Simulation summary

BaCd(SO4)2 in C2/m; DFT-r2SCAN; conduction-band effective mass along b: 0.52 m0; electron mass 2° off the [10−1] direction: 0.63 m0; [101]-direction electron mass: 0.67 m0
NpMgRb$_2$S$_4$ in P2/m, no. 10; r²SCAN+rVV10; conduction-band effective mass along b: 2.7 m0; electron mass parallel to the a-axis: 24 m0
HgPuP$_2$O$_8$ in C2/m, no. 12; DFT-r2SCAN; m$_e$* at 2° from a: 4.1 m0; conduction-band effective mass along b: 7.0 m0
RbTlHg2F8 in P2/m; DFT-r2SCAN; effective electron mass at 23° to the a* axis: 0.54 m0; conduction-band effective mass along b: 0.80 m0; electron mass 10° off the [10−1] direction: 0.83 m0